[TASK] beta-Sn3N4 (space group P63/m): conduction-band effective mass = 0.15 m_e
[PBEsol] BiInF6 (space group R-3) (remark: doubtful): conduction-band effective mass = 0.65 m_e
[PBEsol] HfSi4Ge2C7 (space group Cm): conduction-band effective mass = 0.44 m_e
[optB88-vdW] NaZn2AlSeS3 (space group Cm): conduction-band effective mass = 0.20 m_e
[r²SCAN+rVV10] Hf3S5Se (space group Cm) (remark: doubtful): conduction-band effective mass = 0.59 m_e
[rVV10] HfZrS2Se2 (space group Pm), sheet, 2 layers (remark: doubtful): conduction-band effective mass = 0.47 m_e
[HSE12s] NaLi4NBr2 (space group R-3m): conduction-band effective mass = 0.35 m_e
[PBEsol] Ac4Cu2Ag2O4SeS3 (space group Fmm2): conduction-band effective mass = 0.27 m_e